Relaxed structures from a DFT study of randomly placed Ir atoms on Rh sites in Rh (Fm-3m); 25.0 per 100 lattice sites

They can include metastable forms, forms that only their symmetry keeps from distorting, and reference structures, such as a clean host or a free molecule. Many lattices were held, and may come from another functional. Learned potentials proposed many of the starting structures, and made any amorphous part.

A periodic cell (52 Ir and 156 Rh atoms), relaxed in PBEsol with the lattice free:
208
Lattice="3.7928 -9.4706 9.4722 3.7887 -7.5823 -11.3706 13.2603 5.6806 0.004" pbc="T T T"
Rh 3.788 -7.581 -11.366
Rh 5.688 -7.58 -9.477
Ir 7.576 -5.69 -9.484
Rh 11.375 -5.689 -9.481
Rh 9.472 -3.798 -9.478
Rh 13.261 -3.792 -9.47
Rh 17.049 -3.791 -9.478
Rh 15.151 -1.901 -9.472
Rh 5.68 -9.475 -7.583
Rh 9.475 -9.471 -7.578
Rh 3.791 -7.583 -7.587
Rh 7.573 -7.58 -7.585
Ir 11.371 -7.585 -7.578
Rh 5.687 -5.699 -7.586
Rh 9.468 -5.687 -7.582
Rh 13.259 -5.69 -7.586
Rh 17.05 -5.686 -7.58
Rh 7.576 -3.791 -7.577
Rh 11.367 -3.79 -7.583
Rh 15.156 -3.789 -7.58
Rh 13.259 -1.9 -7.58
Rh 15.154 -0.016 -7.581
Rh 5.68 -11.372 -5.69
Rh 9.475 -11.363 -5.69
Rh 7.577 -9.484 -5.691
Ir 11.368 -9.484 -5.695
Rh 5.686 -7.585 -5.692
Rh 9.474 -7.576 -5.686
Rh 13.254 -7.586 -5.68
Ir 17.054 -7.58 -5.678
Rh 3.786 -5.687 -5.681
Ir 7.567 -5.69 -5.691
Ir 11.378 -5.685 -5.694
Rh 15.163 -5.69 -5.685
Rh 1.893 -3.79 -5.686
Rh 5.687 -3.793 -5.69
Rh 9.474 -3.791 -5.689
Rh 13.26 -3.797 -5.678
Rh 17.046 -3.785 -5.699
Ir 7.575 -1.887 -5.686
Rh 11.375 -1.891 -5.687
Rh 15.155 -1.901 -5.695
Rh 13.266 -0.01 -5.683
Rh 9.484 -13.276 -3.789
Rh 7.581 -11.38 -3.795
Rh 11.371 -11.371 -3.794
Rh 15.158 -11.372 -3.792
Rh 5.682 -9.475 -3.796
Ir 9.476 -9.481 -3.798
Rh 13.266 -9.488 -3.795
Rh 17.049 -9.477 -3.786
Rh 3.781 -7.583 -3.789
Ir 7.576 -7.583 -3.795
Rh 11.376 -7.589 -3.792
Rh 15.158 -7.587 -3.788
Ir 18.942 -7.585 -3.787
Ir 5.686 -5.687 -3.794
Rh 9.471 -5.678 -3.798
Ir 13.259 -5.691 -3.797
Rh 17.057 -5.687 -3.791
Ir 3.789 -3.789 -3.795
Rh 7.573 -3.787 -3.801
Ir 11.369 -3.79 -3.794
Rh 15.164 -3.794 -3.797
Rh 5.686 -1.895 -3.79
Rh 9.478 -1.894 -3.788
Rh 13.26 -1.891 -3.784
Rh 7.577 -0.003 -3.791
Rh 11.368 0.005 -3.786
Rh 15.153 -0.001 -3.795
Rh 13.25 1.893 -3.789
Rh 9.476 -15.167 -1.89
Rh 7.583 -13.266 -1.897
Ir 11.367 -13.273 -1.891
Rh 15.164 -13.26 -1.898
Rh 5.679 -11.376 -1.905
Ir 9.48 -11.372 -1.904
Rh 13.27 -11.375 -1.898
Rh 17.05 -11.378 -1.893
Ir 7.585 -9.478 -1.891
Rh 11.366 -9.482 -1.89
Ir 15.159 -9.48 -1.893
Rh 18.943 -9.477 -1.893
Ir 5.685 -7.588 -1.898
Rh 9.481 -7.574 -1.9
Rh 13.261 -7.585 -1.897
Ir 17.055 -7.596 -1.888
Rh 3.781 -5.675 -1.898
Ir 7.567 -5.679 -1.889
Ir 11.377 -5.686 -1.894
Rh 15.165 -5.693 -1.902
Rh 1.898 -3.781 -1.896
Ir 5.68 -3.786 -1.893
Rh 9.48 -3.798 -1.898
Rh 13.26 -3.795 -1.901
Ir 17.045 -3.785 -1.893
Rh 3.794 -1.895 -1.892
Rh 7.572 -1.887 -1.887
Ir 11.361 -1.89 -1.892
Ir 15.157 -1.896 -1.891
Rh 5.678 0.006 -1.891
Ir 9.475 -0.002 -1.897
Rh 13.265 0 -1.899
Ir 11.362 1.901 -1.891
Rh 13.258 3.791 -1.886
Rh 7.58 -15.169 -0.002
Rh 9.478 -13.267 0
Ir 7.58 -11.377 0.001
Rh 11.371 -11.366 -0.008
Rh 15.159 -11.367 -0.002
Rh 5.686 -9.478 0.001
Ir 9.473 -9.477 0.006
Rh 13.269 -9.485 -0.002
Ir 17.051 -9.485 -0.003
Rh 3.783 -7.579 -0.008
Ir 7.582 -7.577 -0.005
Rh 11.377 -7.587 0.004
Rh 15.156 -7.589 0
Rh 18.945 -7.587 0.007
Rh 5.69 -5.683 0.003
Rh 9.472 -5.682 0.002
Ir 13.263 -5.687 0.004
Rh 17.053 -5.685 -0.002
Ir 3.785 -3.785 0.003
Rh 7.576 -3.788 -0.001
Ir 11.361 -3.792 0.005
Ir 15.165 -3.798 0.004
Rh 1.889 -1.892 0.001
Ir 5.687 -1.89 0.001
Rh 9.48 -1.892 0.002
Rh 13.263 -1.896 -0.003
Rh 3.787 -0.001 0.003
Ir 7.582 0.002 -0.004
Rh 11.367 0.008 0.005
Ir 15.149 0.005 0.006
Rh 5.687 1.898 0.006
Rh 9.477 1.894 0.001
Rh 13.257 1.891 0.002
Rh 11.368 3.786 0.004
Rh 7.582 -13.262 1.887
Ir 5.686 -11.376 1.899
Ir 9.477 -11.363 1.897
Rh 13.266 -11.373 1.898
Rh 7.578 -9.475 1.897
Rh 11.368 -9.483 1.902
Rh 15.165 -9.484 1.897
Rh 5.689 -7.57 1.901
Rh 9.471 -7.57 1.893
Rh 13.263 -7.583 1.899
Rh 17.053 -7.583 1.899
Rh 3.793 -5.679 1.891
Rh 7.573 -5.687 1.905
Ir 11.368 -5.687 1.905
Ir 15.164 -5.686 1.904
Rh 1.899 -3.79 1.895
Rh 5.682 -3.784 1.898
Rh 9.474 -3.803 1.899
Ir 13.259 -3.798 1.898
Rh 17.055 -3.796 1.908
Rh 3.792 -1.903 1.89
Rh 7.576 -1.892 1.889
Rh 11.37 -1.887 1.903
Rh 15.155 -1.89 1.902
Rh 5.683 0.007 1.899
Ir 9.459 0.002 1.9
Ir 13.268 0.007 1.899
Rh 11.368 1.889 1.908
Rh 7.581 -11.382 3.791
Rh 5.682 -9.473 3.788
Rh 9.473 -9.469 3.793
Rh 13.262 -9.481 3.786
Ir 3.794 -7.572 3.795
Ir 7.586 -7.573 3.8
Rh 11.374 -7.575 3.794
Rh 15.158 -7.581 3.782
Rh 5.686 -5.687 3.791
Rh 9.473 -5.684 3.793
Rh 13.262 -5.694 3.791
Ir 17.052 -5.69 3.801
Rh 3.79 -3.782 3.795
Rh 7.582 -3.784 3.796
Rh 11.373 -3.793 3.798
Rh 15.157 -3.79 3.799
Rh 9.468 -1.893 3.787
Ir 13.254 -1.89 3.792
Rh 11.373 0 3.792
Rh 15.154 -0.008 3.794
Rh 5.686 -11.37 5.687
Rh 7.585 -9.463 5.679
Ir 5.685 -7.582 5.679
Rh 9.48 -7.571 5.681
Rh 13.267 -7.587 5.69
Rh 3.796 -5.687 5.68
Rh 7.58 -5.691 5.682
Rh 11.369 -5.684 5.693
Rh 15.157 -5.689 5.697
Rh 9.476 -3.787 5.687
Rh 13.256 -3.798 5.689
Ir 17.054 -3.792 5.692
Rh 11.381 -1.895 5.678
Rh 15.149 -1.895 5.687
Rh 5.685 -9.465 7.572
Rh 3.789 -7.575 7.581
Rh 7.582 -7.575 7.581
Rh 11.368 -7.578 7.579
Rh 9.469 -5.682 7.586
Rh 13.261 -5.683 7.583
Rh 15.164 -3.794 7.579

A periodic cell (52 Ir and 156 Rh atoms), relaxed in PBEsol with the lattice free:
208
Lattice="3.7888 -7.5798 -11.3678 -11.3714 3.7892 -7.5797 7.5806 11.3698 -3.7883" pbc="T T T"
Ir -1.898 3.789 -20.834
Rh -0.008 5.693 -20.843
Rh -3.801 0.005 -18.951
Rh -3.798 3.789 -18.955
Ir -1.894 5.691 -18.951
Ir -5.701 -1.898 -18.946
Ir -1.893 1.896 -18.948
Ir 0.002 3.791 -18.946
Rh 1.899 5.688 -18.94
Rh -0.006 7.584 -18.935
Rh -5.683 -3.786 -17.051
Rh -7.591 -1.89 -17.055
Ir -3.801 -1.899 -17.052
Rh -3.791 1.903 -17.054
Ir 1.889 3.792 -17.058
Rh -3.793 5.684 -17.056
Ir -0.011 5.683 -17.051
Rh 1.889 7.579 -17.055
Rh -0.01 9.482 -17.053
Rh -5.682 -0.003 -17.042
Rh -1.9 -0.003 -17.05
Rh -0.001 1.891 -17.048
Rh 3.793 1.892 -17.044
Rh -1.903 3.785 -17.047
Ir 5.682 3.786 -17.049
Ir 3.791 5.68 -17.047
Rh -1.902 7.581 -17.049
Rh -1.897 11.368 -17.043
Ir 0.002 -3.779 -15.15
Rh -5.686 -1.891 -15.153
Rh 1.889 -1.894 -15.15
Rh -7.584 0.003 -15.162
Rh -3.791 0.005 -15.155
Rh 3.793 -0.004 -15.154
Rh -5.688 1.899 -15.155
Rh 1.904 1.899 -15.156
Rh 5.681 1.906 -15.158
Ir -3.794 3.785 -15.151
Rh 0.008 3.789 -15.155
Rh 3.789 3.785 -15.15
Rh 7.572 3.79 -15.157
Rh -5.684 5.679 -15.153
Rh -1.893 5.681 -15.156
Rh 1.896 5.678 -15.158
Rh 5.683 5.687 -15.164
Rh -3.786 7.584 -15.161
Rh -0.002 7.579 -15.161
Rh 3.794 7.579 -15.152
Rh 1.898 9.47 -15.156
Rh -1.894 -5.682 -15.146
Ir -3.798 -3.78 -15.143
Rh -1.895 -1.905 -15.15
Rh 0.003 0.001 -15.145
Ir -1.9 1.895 -15.149
Ir -1.889 9.466 -15.148
Rh -0.001 -5.691 -13.263
Ir -1.899 -3.782 -13.263
Rh 1.894 -3.785 -13.271
Rh -3.8 -1.897 -13.255
Ir 0.007 -1.894 -13.251
Rh 3.799 -1.889 -13.263
Rh 7.573 -1.887 -13.261
Rh -5.687 0.003 -13.264
Rh -1.896 0.009 -13.267
Ir 1.893 -0.003 -13.263
Rh 5.684 0.005 -13.261
Rh -7.593 1.891 -13.266
Ir -3.79 1.897 -13.26
Rh 0.008 1.902 -13.26
Rh 3.786 1.891 -13.26
Rh 7.577 1.9 -13.256
Rh -5.688 3.789 -13.265
Rh -1.904 3.791 -13.262
Ir 1.892 3.794 -13.254
Rh 9.476 3.792 -13.257
Rh -3.787 5.687 -13.267
Rh 0.004 5.679 -13.255
Rh 3.791 5.678 -13.259
Rh 7.585 5.686 -13.256
Rh -5.688 7.566 -13.267
Rh -1.9 7.583 -13.259
Rh 1.894 7.588 -13.268
Rh 5.683 7.569 -13.252
Rh -3.798 9.467 -13.27
Ir 0.004 9.47 -13.269
Rh -1.885 11.368 -13.265
Rh 5.692 3.791 -13.247
Ir 3.782 -7.575 -11.369
Rh 1.891 -5.681 -11.367
Rh 0.004 -3.785 -11.361
Rh 3.787 -3.785 -11.366
Rh -1.893 -1.9 -11.369
Rh 1.89 -1.899 -11.364
Rh 5.674 -1.892 -11.36
Rh -7.582 -0.003 -11.379
Rh -3.787 0.003 -11.369
Rh -0.004 0.001 -11.366
Rh 3.78 -0.003 -11.369
Ir -9.473 1.894 -11.371
Rh -5.687 1.895 -11.381
Ir -1.9 1.894 -11.364
Rh 1.902 1.89 -11.379
Rh 5.68 1.89 -11.367
Rh -7.577 3.792 -11.377
Rh -3.788 3.781 -11.364
Rh 0 3.78 -11.365
Rh 3.782 3.791 -11.368
Ir 7.575 3.792 -11.364
Rh -5.688 5.688 -11.377
Rh -1.897 5.694 -11.37
Rh 1.893 5.685 -11.371
Ir 5.68 5.68 -11.368
Rh 9.473 5.691 -11.368
Ir -3.801 7.576 -11.374
Ir 0.005 7.574 -11.374
Rh 3.795 7.581 -11.374
Rh 7.579 7.578 -11.373
Rh -5.678 9.474 -11.374
Rh -1.895 9.467 -11.36
Rh 1.89 9.47 -11.37
Rh -3.807 11.368 -11.374
Ir 0.002 11.366 -11.369
Rh -1.899 13.258 -11.363
Ir 1.897 -3.788 -9.464
Rh -3.779 -1.893 -9.476
Rh -0.002 -1.892 -9.465
Rh 3.786 -1.897 -9.475
Rh -5.694 0.001 -9.478
Ir -1.901 0.004 -9.472
Rh 1.9 0.009 -9.468
Rh 5.689 0.003 -9.466
Rh -7.576 1.892 -9.474
Rh -3.789 1.891 -9.468
Rh -0.002 1.894 -9.47
Rh 3.79 1.886 -9.474
Rh -9.472 3.782 -9.474
Rh -5.687 3.786 -9.473
Rh -1.893 3.793 -9.477
Rh 1.9 3.784 -9.465
Rh 5.685 3.788 -9.475
Ir -7.582 5.684 -9.472
Rh -3.784 5.684 -9.482
Rh -0.002 5.68 -9.477
Ir 3.794 5.689 -9.476
Rh 7.582 5.681 -9.477
Rh -5.677 7.568 -9.471
Rh -1.9 7.581 -9.474
Ir 1.89 7.579 -9.476
Rh 5.684 7.574 -9.476
Ir -3.799 9.475 -9.473
Ir 0.008 9.476 -9.477
Rh 3.799 9.48 -9.471
Rh -1.892 11.368 -9.48
Rh 1.892 11.375 -9.486
Rh 0.003 13.265 -9.477
Rh -1.896 -1.889 -7.589
Rh 1.896 -1.904 -7.588
Rh -3.779 0.001 -7.593
Rh 0.004 0.002 -7.591
Rh 3.782 0.001 -7.579
Ir -5.687 1.883 -7.578
Rh -1.893 1.897 -7.582
Ir 1.898 1.895 -7.577
Ir -7.576 3.791 -7.585
Rh -3.787 3.785 -7.584
Rh 0.003 3.784 -7.58
Rh 3.781 3.782 -7.581
Ir -5.68 5.684 -7.577
Rh -1.892 5.686 -7.577
Rh 1.89 5.692 -7.588
Rh 5.675 5.678 -7.576
Ir -3.793 7.579 -7.569
Rh 0.004 7.575 -7.577
Ir 3.791 7.571 -7.58
Rh 7.59 7.576 -7.576
Rh -1.886 9.474 -7.582
Rh 1.891 9.476 -7.581
Ir 5.678 9.475 -7.574
Rh 0.001 11.363 -7.565
Ir 3.784 11.369 -7.575
Rh -0.002 -1.893 -5.687
Rh -1.893 0.002 -5.683
Rh 1.899 0.001 -5.685
Rh -3.789 1.886 -5.684
Rh -0.004 1.893 -5.689
Ir 3.785 1.896 -5.689
Rh -5.683 3.793 -5.692
Rh -1.896 3.794 -5.687
Rh 1.89 3.789 -5.69
Ir -3.782 5.679 -5.687
Rh 0.003 5.683 -5.682
Rh 3.785 5.693 -5.682
Rh -1.9 7.57 -5.689
Rh 1.892 7.567 -5.681
Ir 5.689 7.572 -5.69
Rh 3.786 9.473 -5.684
Ir 7.575 9.478 -5.685
Ir 5.691 11.379 -5.688
Ir 0.006 -0.001 -3.799
Rh -1.903 1.901 -3.795
Rh 1.898 1.898 -3.791
Rh 0.013 3.8 -3.79
Rh 3.78 3.791 -3.794
Ir 1.895 5.69 -3.786
Rh 3.784 7.573 -3.788
Rh 5.683 9.477 -3.79
Rh -0.003 1.9 -1.899
Ir 1.901 3.789 -1.894

A periodic cell (52 Ir and 156 Rh atoms), relaxed in PBEsol with the lattice free:
208
Lattice="0.0002 7.581 11.3705 0.0005 -11.3713 7.58 15.1666 -0.0003 0.0005" pbc="T T T"
Rh 0.011 -1.895 1.902
Rh 3.792 -1.898 1.901
Rh 7.577 -1.891 1.908
Ir 11.372 -1.895 1.907
Rh 1.89 0.003 1.893
Ir 5.686 0 1.908
Rh 9.486 -0.006 1.901
Rh 13.27 -0.003 1.892
Rh 9.478 -5.686 3.793
Ir 13.278 -5.688 3.792
Rh 3.79 -3.782 3.784
Rh 7.586 -3.789 3.785
Rh 11.379 -3.787 3.792
Rh 15.165 -3.788 3.791
Ir 1.898 -1.894 3.795
Rh 5.69 -1.888 3.79
Ir 9.476 -1.887 3.792
Rh 13.271 -1.885 3.789
Rh 3.79 0 3.784
Ir 7.585 -0.003 3.783
Rh 11.371 -0.002 3.786
Ir 15.164 -0.006 3.785
Rh 1.894 1.903 3.781
Rh 5.688 1.896 3.788
Rh 9.475 1.9 3.795
Rh 13.275 1.899 3.788
Rh 1.891 -7.577 5.691
Ir 5.681 -7.572 5.689
Rh 9.481 -7.578 5.687
Rh 13.276 -7.582 5.688
Rh 3.786 -5.69 5.683
Ir 7.584 -5.689 5.686
Rh 11.383 -5.687 5.687
Rh 15.164 -5.691 5.68
Rh 1.893 -3.793 5.68
Rh 5.692 -3.79 5.679
Rh 9.479 -3.788 5.684
Rh 13.274 -3.794 5.674
Ir 0.002 -1.891 5.685
Rh 3.792 -1.892 5.686
Rh 7.585 -1.89 5.691
Rh 11.37 -1.892 5.682
Ir 1.895 0.001 5.68
Rh 5.697 0 5.692
Rh 9.475 -0.001 5.689
Rh 13.269 0.004 5.683
Rh 0.005 1.901 5.682
Rh 3.788 1.895 5.694
Rh 7.581 1.89 5.679
Rh 11.378 1.894 5.687
Rh 9.484 3.787 5.69
Rh 13.271 3.788 5.687
Rh 1.902 -9.476 7.581
Rh 5.675 -9.482 7.582
Ir 9.475 -9.484 7.585
Ir 13.283 -9.483 7.583
Ir 3.783 -7.584 7.591
Ir 7.593 -7.586 7.59
Rh 11.38 -7.586 7.587
Rh 15.158 -7.581 7.583
Rh 1.898 -5.689 7.579
Rh 5.682 -5.687 7.587
Ir 9.479 -5.683 7.587
Rh 13.28 -5.678 7.589
Rh -0.001 -3.794 7.578
Rh 3.787 -3.79 7.582
Ir 7.582 -3.796 7.583
Rh 11.382 -3.793 7.583
Rh 1.899 -1.899 7.585
Rh 5.686 -1.897 7.585
Rh 9.477 -1.892 7.584
Rh 13.275 -1.901 7.583
Ir 3.785 0.001 7.579
Ir 7.589 0.006 7.581
Rh 11.382 -0.006 7.581
Ir 15.162 -0.001 7.58
Ir 1.899 1.9 7.586
Rh 5.693 1.891 7.581
Rh 9.476 1.902 7.576
Ir 13.263 1.898 7.581
Rh 0.007 3.797 7.591
Rh 3.791 3.796 7.586
Rh 7.575 3.801 7.581
Ir 11.379 3.799 7.581
Ir 3.793 -9.477 9.475
Rh 7.589 -9.479 9.476
Rh 11.376 -9.467 9.47
Rh 15.16 -9.475 9.48
Rh 1.894 -7.583 9.476
Rh 5.679 -7.586 9.478
Ir 9.483 -7.584 9.479
Rh 13.283 -7.591 9.48
Rh 3.792 -5.68 9.472
Rh 7.584 -5.689 9.477
Rh 11.38 -5.692 9.468
Rh 15.163 -5.687 9.477
Rh 1.896 -3.804 9.473
Ir 5.685 -3.789 9.474
Rh 9.482 -3.784 9.465
Ir 13.273 -3.788 9.473
Rh 0.006 -1.896 9.482
Rh 3.791 -1.892 9.474
Rh 7.576 -1.899 9.478
Ir 11.377 -1.899 9.472
Ir 1.891 -0.007 9.475
Rh 5.695 -0.001 9.472
Rh 9.479 0.002 9.468
Rh 13.265 0.004 9.472
Rh 0.001 1.887 9.475
Rh 3.784 1.895 9.472
Ir 7.579 1.89 9.475
Rh 11.383 1.898 9.472
Ir 1.889 3.801 9.477
Ir 5.696 3.784 9.477
Rh 9.484 3.785 9.477
Rh 13.268 3.795 9.473
Ir 0.01 5.685 9.477
Rh 3.792 5.684 9.473
Ir 7.572 5.695 9.476
Ir 11.376 5.686 9.475
Ir -0.001 -7.571 11.371
Rh 3.796 -7.578 11.374
Rh 7.588 -7.573 11.374
Rh 11.37 -7.574 11.365
Rh 1.894 -5.687 11.365
Rh 5.683 -5.682 11.367
Rh 9.481 -5.692 11.376
Rh 13.278 -5.683 11.372
Rh 0.002 -3.795 11.364
Rh 3.79 -3.796 11.369
Rh 7.582 -3.795 11.374
Rh 11.382 -3.787 11.37
Rh 1.898 -1.894 11.372
Rh 5.682 -1.895 11.367
Ir 9.48 -1.899 11.369
Rh 13.277 -1.898 11.368
Rh 3.786 0 11.37
Ir 7.588 0.005 11.373
Rh 11.371 -0.001 11.369
Ir 15.165 -0.001 11.369
Rh 1.893 1.894 11.369
Rh 5.683 1.901 11.362
Ir 9.478 1.903 11.367
Rh 13.28 1.896 11.373
Rh 0.007 3.806 11.371
Rh 3.79 3.795 11.365
Rh 7.579 3.796 11.366
Rh 11.375 3.794 11.381
Rh 1.896 5.685 11.366
Rh 5.686 5.692 11.366
Rh 9.482 5.683 11.364
Rh 13.273 5.678 11.367
Rh 3.791 7.574 11.372
Rh 7.581 7.572 11.361
Rh 11.38 7.576 11.368
Rh 1.895 -7.575 13.258
Rh 5.688 -7.581 13.258
Rh 0.011 -5.689 13.255
Rh 3.792 -5.688 13.263
Rh 7.577 -5.686 13.253
Ir 11.374 -5.695 13.259
Rh 1.897 -3.799 13.268
Rh 5.677 -3.794 13.258
Ir 9.484 -3.795 13.259
Rh 13.277 -3.794 13.273
Rh 0.013 -1.893 13.263
Rh 3.789 -1.893 13.263
Rh 7.578 -1.896 13.262
Ir 11.375 -1.888 13.271
Ir 1.89 -0.002 13.273
Rh 5.689 0.003 13.265
Ir 9.481 0.01 13.263
Rh 13.275 0.002 13.268
Rh 0.002 1.889 13.262
Rh 3.788 1.892 13.267
Rh 7.579 1.893 13.271
Rh 11.379 1.893 13.271
Rh 1.897 3.799 13.273
Rh 5.684 3.786 13.277
Rh 9.485 3.795 13.27
Rh 13.268 3.79 13.269
Rh 13.282 -1.9 15.15
Rh 1.894 -5.678 15.162
Rh 5.689 -5.685 15.161
Rh 9.48 -5.688 15.159
Rh 13.273 -5.683 15.162
Rh 0.001 -3.801 15.162
Rh 3.795 -3.799 15.162
Rh 7.585 -3.8 15.162
Rh 11.374 -3.789 15.158
Rh 1.898 -1.895 15.161
Rh 5.677 -1.9 15.166
Ir 9.479 -1.905 15.159
Ir 3.789 -0.001 15.154
Ir 7.591 -0.005 15.161
Rh 11.378 -0.001 15.159
Ir 15.159 -0.002 15.162
Rh 1.894 1.884 15.157
Ir 5.68 1.891 15.162
Ir 5.679 -3.791 17.046
Rh 1.881 -3.785 17.052
Ir 9.491 -3.794 17.061
Rh 13.283 -3.789 17.059
Rh 3.792 -1.891 17.051
Rh 7.583 -1.893 17.055
Rh 11.378 -1.887 17.067
Rh 15.163 -1.883 17.059
Rh 0 -3.793 18.942
